First-principles data

Calculations on Co3PtCu2 (Amm2, no. 38) (in the Co3NiCu2 lattice) with r2SCAN meta-GGA yield a net magnetic moment μ of 1.01 μB per atom.
With HSE06 hybrid DFT, we obtain for PtCuF4 (Immm) (+1.5% uniaxial strain along [100]) (remark: doubtful: the k-mesh, or the interpolation on it, may be too coarse) a net magnetic moment μ of 0.11 μB per atom.